First-principles data

Q: What does HSE06 give for La₂YScO₆ (P1)?
A: The mean interatomic distance between lanthanum and its 6 nearest neighbouring atoms is 2.416 Å.

Task: estimate the r²SCAN result for La₂LuY₃Bi₆ (C2/m).
Answer: mean interatomic distance between lanthanum and its 6 nearest neighbouring atoms 3.273 Å and mean interatomic distance between lutetium and its 6 nearest neighbouring atoms 3.173 Å

Q: What does HSE06 give for La₃LuS₄TeSe (P1)?
A: The mean interatomic distance between lanthanum and its 6 nearest neighbouring atoms is 2.948 Å.

Q: What does r²SCAN give for LaY₃PSbBi₂ (Pm)?
A: The mean interatomic distance between lanthanum and its 6 nearest neighbouring atoms is 3.170 Å and the mean interatomic distance between yttrium and its 6 nearest neighbouring atoms is 3.096 Å.

Task: estimate the r²SCAN result for LaY₃Sb₂Se₂ (Pm).
Answer: mean interatomic distance between lanthanum and its 6 nearest neighbouring atoms 3.106 Å and mean interatomic distance between yttrium and its 6 nearest neighbouring atoms 3.021 Å